Simulation summary

formula & space group & case & functional & remark & result \\
\hline
ZnO(10-10) (wurtzite, clean surface) & - & F atom (in F5W; bonded to W, and to Zn of the surface) of the adsorbed product of the step WF6 → WF5* + F*, adsorption density 0.75 nm⁻² & r²SCAN on r²SCAN+rVV10 geometries & the product may have lower forms & Bader charge of F (ground state) -0.69 e \\
gas-phase dissociation VCl3(OtBu) → VCl3 + OtBu & - & - & r²SCAN-D4//ωB97X-D3(BJ) & not checked against measurements & bond dissociation energy at 0 K 3.67 eV \\
near-interfacial O_i defect in an a-HfO2/a-Al2O3 stack & - & at a depth of 5.5 Å in amorphous Al2O3 from interface 1, bonded to 1 Al + 1 O for q = +1 and to 3 Al for q = -2 & hybrid DFT (HSE06) & one site in one model; this method missed its lab check & effective correlation energy U (charge 0) 0.71 eV \\
rutile germanium dioxide & P4_2/mnm & Co on the Ge site (CoGe), net magnetization 1 μB (q = 0), 0 μB (q = -1) & HISS & this method missed its lab check & transition level above valence band (0/-1) 1.35 eV; transition level below conduction band (0/-1) 3.69 eV \\
cubic diamond (carbon) & - & pair made of substitutional Al and substitutional O (AlC–OC), charge 0, spin 1/2, about Cs symmetry, nucleus: Al with 1 O at 1.71 Å and 3 C at 1.77 to 1.80 Å, part of the defect, 2.66 Å from the atom with the most spin & PBEsol on HSE06 geometries & the isotropic part lacks core polarization & isotropic ²⁷Al hyperfine coupling a -0.73 MHz; axial ²⁷Al hyperfine coupling b (A∥ = a + 2b) 1.37 MHz \\
normal Si–Si bond in the vicinity of the Si(001)-SiO2 interface (model no. 2) & - & 1.9 Å into the Si from interface 1, total charge 0, reaction: Si-Si + NH3 → Si-NH2 + H-Si & RPBE & one path at one site in one model; an end point may not be fully relaxed; not checked against measurements & energy of the final state relative to the neutral site alone and NH3 in the gas 0.88 eV \\
BPSG oxide with atomic ratios B/Si = 3/14 and P/Si = 2/14 (simulation cell Si28B6P4O75) & - & reaction B-O + HBr → B-Br + H-O of one molecule with one B-O bond, one reaction site chosen for a low transition state: 1.38 Å bond, attacked B 3-fold coordinated by O, leaving O linked to 1 B and 1 Si at 127° from the bond & r²SCAN+rVV10 & this method missed its lab check on reaction energies; the glass is a bond-switching model & free energy of reaction (each gas at 1 bar, 25 °C) 0.61 eV; free energy of reaction (each gas at 1 bar, 400 °C) 1.16 eV; free energy of reaction (each gas at 1 bar, 900 °C) 1.86 eV \\
silicon-rich hydrogenated amorphous silicon nitride (SiN:H) with 13% H (modelled as Si52N56H16) & - & one NH3 molecule, at one cell's lowest site, centred 1.93 Å from the nearest atom of the undisturbed glass, closest contact N to H 1.88 Å, at rest & r²SCAN+rVV10 & the glass is a bond-switching model; for the intact gas, which may also react with the glass & harmonic wavenumber of the guest with the glass held still (highest mode) 3550 cm-1; harmonic wavenumber of the guest with the glass held still (2nd highest mode) 3510 cm-1; harmonic wavenumber of the guest with the glass held still (3rd highest mode) 3410 cm-1; harmonic wavenumber of the guest with the glass held still (4th highest mode) 1640 cm-1; harmonic wavenumber of the guest with the glass held still (5th highest mode) 1610 cm-1; harmonic wavenumber of the guest with the glass held still (6th highest mode) 1080 cm-1 \\
a (100) superlattice of anatase TiO2 and HfO2 & - & 3 and 1 cation planes in turn, stress-free, space group P21/m, the ideal anatase cell's axes & DFT (LDA) & the same calculation in PBEsol on the r2SCAN+rVV10 structure missed its lab check & optical permittivity along a 6.22; optical permittivity along b 6.06; optical permittivity along c 5.64 \\
Nb at the Σ3 (112)[1-10] symmetric tilt grain boundary in fcc Rh & - & most stable site, one solute atom per 0.71 nm² & DFT (r2SCAN) & - & shortest Nb-Rh distance from the solute 2.61 Å; Bader charge of the Nb solute 1.51 e; Voronoi volume of the Nb solute 15.2 Å³ \\
Ga-Zn-O in the amorphous phase (Ga:Zn at. ratio 2:1) & - & O atom (bonded to 1 Ga and 3 Zn; 3.03 Å from the defect) at an O vacancy (charge 0; the missing O was bonded to 2 Ga and 2 Zn; nearest metals Zn at 1.6 Å, Zn at 1.6 Å, Ga at 1.9 Å, Ga at 2.5 Å and Ga at 3.5 Å) & DFT (r2SCAN) & such values missed their lab check; a learned potential made the glass & quadrupole coupling C_Q of ¹⁷O -1.48 MHz; field-gradient asymmetry η 0.88 \\
aluminum nitride (AlN) & - & pair made of Ca on the Al site and H in an interstitial position (Ca_Al–H_i), charge -1, spin 1/2, about Cs symmetry, nucleus: H with 3 Al at 2.00 to 2.10 Å, 4 N at 2.13 to 2.29 Å and 1 Ca at 2.27 Å, part of the defect and with the most spin & hybrid DFT (HSE06) & this charge is never the stable one & principal ¹H hyperfine value (smallest in size) 1063 MHz; principal ¹H hyperfine value (middle in size) 1065 MHz; principal ¹H hyperfine value (largest in size) 1071 MHz \\
bilayer of GaSe-type Ga2SSe (S-Ga-Ga-Se from the bottom) on SnS2 in AbC BccB stacking & - & stacking listed bottom to top, anions in uppercase, layers strained to a common in-plane lattice constant & rev-vdW-DF2 & not checked against measurements & valence band maximum relative to the vacuum above -6.000 eV; conduction band minimum relative to the vacuum above -5.180 eV \\
the aqueous cleavage of the Si-O bond of Si(OH)3-OAs(OH)2 (a cluster model of arsenic-doped oxide) by HF with HCl & - & 3 further explicit waters, etchant at 1 mol/L, its parts already together, associative path & LC-ωPBE-D3(BJ)/SMD//B3LYP-D4 & this method missed its lab check; in ωB97M-V/SMD it lies below a neighboring minimum, so is no barrier from that side & Gibbs energy of the second transition state relative to the separated reactants (H transfer, 25 °C) 31.1 kJ/mol; Gibbs energy of the third transition state relative to the separated reactants (H transfer, 25 °C) 33.3 kJ/mol \\
bare Co(0001) surface & - & surface Co atom (bonded to 9 Co, and to C and O of the adsorbate; level with the adsorbate-free surface's top heavy atom; one of 3 alike) beside intact adsorbed tricarbonyl(1,3-cyclohexadiene)ruthenium, adsorption density 1.19 nm⁻² & r²SCAN ΔSCF on r²SCAN+rVV10 geometries & its lab check passed, but had no case like this; its calibration, in a metal, may not carry over; about the mean of a spin-split line & core-level Co 2p3/2 binding energy (from the Fermi level, calibrated to one measured line) 778.37 eV \\
monoclinic ZrO2 & P21/c & Fe on Zr's site, charge -2, spin 2, about C1 symmetry, nucleus: O with 2 Zr at 1.96 to 2.07 Å and 1 Fe at 2.09 Å, 2.09 Å from the atom with the most spin & hybrid DFT (HSE06) & - & net p spin on the atom (in its PAW sphere) 0.025 electrons \\